When MnCr(PO4)2 (P1) is calculated with r2SCAN+U, the net magnetization is 0.00 Bohr magnetons per atom.